Ba2GaFeO4F2 [I4/mmm]; LDA (remark: doubtful); DOS within ~0.2 eV of E_F: 0.402 states/eV per atom
Ti2Mo2CN3 [Imm2, no. 44], sheared by +6.75% between the [001] and [100] axes; PBE+D2; DOS within ~0.2 eV of E_F: 0.365 states/eV per atom
B2 CoGa [Pm-3m]; PBE; DOS within ~0.2 eV of E_F: 0.630 states/eV per atom; mean Fermi speed: 2.672 10⁵ m/s
InAlAs2 [P4/mmm, no. 123]; WC; DOS within ~0.2 eV of E_F: 0.503 states/eV per atom; mean Fermi speed: 6.811 10⁵ m/s
B2NSb [C2/m, no. 12]; r2SCAN+rVV10; DOS within ~0.2 eV of E_F: 0.075 states/eV per atom
V6PdSi [Pm-3, no. 200]; PW91; DOS within ~0.2 eV of E_F: 1.710 states/eV per atom
CsCl-type MgPd [Pm-3m]; LDA (VWN); DOS within ~0.2 eV of E_F: 0.424 states/eV per atom; direction-averaged ω_p: 7.605 eV; direction-averaged resistivity scaling figure of merit (ρ_0λ): 8.063 10⁻¹⁶ Ω m²
MnFePd6 [Fm-3m, no. 225], biaxially strained by +3% in the (001) plane; PBE; DOS within ~0.2 eV of E_F: 0.764 states/eV per atom; largest atomic spin magnetic moment: 3.787 μB
V2TaNbC4 [C2/m, no. 12]; r²SCAN; DOS within ~0.2 eV of E_F: 0.403 states/eV per atom
Si2GeSn [R3m, no. 160], uniaxial [11-20] strain of -1%; LDA; DOS within ~0.2 eV of E_F: 0.079 states/eV per atom
Ga2AsSb [R3m, no. 160], uniaxial [0001] strain of +4.5%; r²SCAN; DOS within ~0.2 eV of E_F: 0.022 states/eV per atom; E_strain: 18.58 meV atom⁻¹; σ (uniaxial, tension positive): 5.003 GPa
YRu3Si2 [P6/mmm, no. 191], biaxially strained by -1% in the (11-20) plane; revTPSS; DOS within ~0.2 eV of E_F: 0.874 states/eV per atom